Simulation summary

r²SCAN gives Sr$_2$Sn [Pnma] a Sr-projected mean phonon frequency of 93 cm-1 and a Sn-projected mean phonon frequency of 87 cm-1.

r2SCAN+rVV10 predicts that As$_2$Te$_2$Se [R$\bar{3}$m] has an As-projected mean phonon frequency of 113 cm-1, a Te-projected mean phonon frequency of 97 cm-1 and a Se-projected mean phonon frequency of 113 cm-1.

r²SCAN predicts that luzonite Cu$_3$AsS$_4$ has a Cu-projected mean phonon frequency of 120 cm-1, an As-projected mean phonon frequency of 192 cm-1 and a S-projected mean phonon frequency of 257 cm-1.

r²SCAN predicts that Cu$_2$AlBS$_4$ [I$\bar{4}$] has a Cu-projected mean phonon frequency of 123 cm-1, an Al-projected mean phonon frequency of 331 cm-1, a B-projected mean phonon frequency of 560 cm-1 and a S-projected mean phonon frequency of 307 cm-1.

r2SCAN+rVV10 predicts that CdGa$_4$Sb$_4$Se [R3m] has a Cd-projected mean phonon frequency of 96 cm-1, a Ga-projected mean phonon frequency of 167 cm-1, a Sb-projected mean phonon frequency of 130 cm-1 and a Se-projected mean phonon frequency of 146 cm-1.

r²SCAN gives Ba$_3$CrO$_6$ [Cmc2$_1$] a Ba-projected mean phonon frequency of 100 cm-1, a Cr-projected mean phonon frequency of 434 cm-1 and an O-projected mean phonon frequency of 374 cm-1.

r²SCAN gives TiRuP [P-62m] a Ti-projected mean phonon frequency of 202 cm-1, a Ru-projected mean phonon frequency of 172 cm-1 and a P-projected mean phonon frequency of 329 cm-1.

r²SCAN predicts that YIn(AsO$_4$)$_2$ [I$\bar{4}$m2] has an Y-projected mean phonon frequency of 207 cm-1, an In-projected mean phonon frequency of 148 cm-1, an As-projected mean phonon frequency of 336 cm-1 and an O-projected mean phonon frequency of 458 cm-1.

r²SCAN gives LiMnSb [P4/nmm] a Li-projected mean phonon frequency of 275 cm-1, a Mn-projected mean phonon frequency of 149 cm-1 and a Sb-projected mean phonon frequency of 110 cm-1.

r²SCAN predicts that Heusler Cu$_2$TiIn [Fm$\bar{3}$m] has a Cu-projected mean phonon frequency of 136 cm-1, a Ti-projected mean phonon frequency of 205 cm-1 and an In-projected mean phonon frequency of 136 cm-1.

r²SCAN predicts that CsBF$_4$ [Pnma] has a Cs-projected mean phonon frequency of 59 cm-1, a B-projected mean phonon frequency of 904 cm-1 and a F-projected mean phonon frequency of 332 cm-1.

r²SCAN gives SrMg$_2$CrN$_4$ [Pmn2$_1$] a Sr-projected mean phonon frequency of 138 cm-1, a Mg-projected mean phonon frequency of 310 cm-1, a Cr-projected mean phonon frequency of 408 cm-1 and a N-projected mean phonon frequency of 508 cm-1.

r2SCAN+rVV10 predicts that CsLuS$_2$ [P6$_3$/mmc] has a Cs-projected mean phonon frequency of 71 cm-1, a Lu-projected mean phonon frequency of 103 cm-1 and a S-projected mean phonon frequency of 227 cm-1.

r2SCAN+U gives Rb$_2$Co(H$_2$P$_2$O$_7$)$_2$·2H$_2$O [P$\bar{1}$] a Rb-projected mean phonon frequency of 70 cm-1, a Co-projected mean phonon frequency of 201 cm-1, a H-projected mean phonon frequency of 1629 cm-1, a P-projected mean phonon frequency of 633 cm-1 and an O-projected mean phonon frequency of 495 cm-1.

r2SCAN+U predicts that rutile-type VF$_2$ has a V-projected mean phonon frequency of 262 cm-1 and a F-projected mean phonon frequency of 303 cm-1.

r²SCAN gives Sr$_2$Al$_2$SiO$_7$ [P2$_1$] a Sr-projected mean phonon frequency of 139 cm-1, an Al-projected mean phonon frequency of 481 cm-1, a Si-projected mean phonon frequency of 592 cm-1 and an O-projected mean phonon frequency of 480 cm-1.